Computed values

| formula | space group | method | remark | me* [m0] |
|---|---|---|---|---|
| TaAlSeCl4 | C2 | LMBJ | - | 2.88 |
| In2AlGaB2As6 | P1 | DFT (PBEsol) | doubtful: the gap is so narrow that the bands may be inverted | 0.31 |
| BaCaBO3F | P-6 | DFT (PBEsol) | - | 0.51 |
| AgMg2AlS4 | I-42m | r2SCAN meta-GGA | - | 0.26 |
| ordered Rb0.5K0.5TlBr0.5Cl1.5 | Pm | DFT (PBEsol) | - | 0.45 |
| Cs2RbIrH6 | Fm-3m | r2SCAN meta-GGA | - | 0.74 |
| ordered In0.2Ga0.6Al0.2P | R3m | r2SCAN meta-GGA | doubtful | 0.15 |
| Rb3YCl6 | R-3 | r²SCAN+D3(BJ)-ATM | - | 0.71 |
| cubic CsCdCl3 | Pm-3m | r2SCAN meta-GGA | - | 0.27 |
| SrZnP | C2/m | DFT (PBEsol) | - | 0.49 |
| Fr2Li3I5 | C2/m | r²SCAN+D3(BJ)-ATM | - | 0.32 |
| Cs2Na2OAt2 | I4/mmm | SG4 | - | 0.25 |